First-principles data

Q: What does r2SCAN give for an O atom (bonded to 3 In and 1 Ga; to 2 In and 1 Ga without the defect; 3.15 Å from the defect) at interstitial H (charge -1; as a hydroxyl; nearest metals Zn at 2.3 Å, In at 2.4 Å, In at 2.5 Å, In at 3.0 Å and In at 3.2 Å) in amorphous In-Ga-Zn oxide (In:Ga:Zn = 3:1:1) (remark: such values missed their lab check; a learned potential made the glass; it may ionize in a larger cell; metals trap two of the electrons, and in HSE06 such forms are almost never as stable as charge +1)?
A: The quadrupole coupling C_Q of ¹⁷O is 2.76 MHz and the field-gradient asymmetry η is 0.05.

Task: estimate the HSE06 on r²SCAN geometries result for an O atom (bonded to 2 In and 2 Ga; to 2 In, 1 Ga and 1 Zn without the defect; 3.94 Å from the defect) at an O vacancy with one H 3.0 Å away (charge -1; as H on metal; the missing O was bonded to 1 In, 1 Ga and 1 Zn; the metals nearest to the vacant site are Zn at 1.6 Å, In at 2.0 Å, Ga at 2.5 Å, Zn at 3.1 Å and Zn at 3.5 Å) in InGaZnO4 (amorphous, quench rate = 270 K/ps) (remark: such values missed their lab check; a learned potential made the glass; it may ionize in a larger cell; metals trap two of the electrons, and in HSE06 such forms are almost never as stable as charge +1; includes a lasting rearrangement of the glass).
Answer: quadrupole coupling C_Q of ¹⁷O 1.39 MHz